Simulation summary

Calculations on tetragonal BaCuTeF (P4/nmm) with r²SCAN+rVV10 yield a density of 6.40 g/cm³, an energy above competing phases of -13 meV/atom and a cohesive energy of 4.60 eV/atom.